Task: estimate the DFT (LDA) result for Zn₃SeTe₂ (No. 156).
Answer: elastic tensor component C33 101.5 GPa, elastic tensor component C44 20.71 GPa, Poisson's ratio (Hill) 0.323, longitudinal wave velocity of the polycrystalline aggregate 3.990 km/s, transverse elastic wave velocity in the polycrystal 2.040 km/s and Debye temperature from elastic wave velocities 229.9 K

Task: estimate the PBEsol+D3(BJ) result for 3C-SiC (biaxial ε∥ = +3%, (110) plane).
Answer: energy difference ΔE with respect to the unstrained lattice 30.91 meV atom⁻¹ and mean in-plane stress σ∥ (positive = tensile) 15.75 GPa

Q: What does mBJ give for SnCdO₂ (No. 99) (keeping the SnZnO₂ lattice)?
A: The theoretical energy gap is 1.21 eV.

Task: estimate the DFT-PBE result for PbCdSe₂ (No. 31).
Answer: me* 1.10 m₀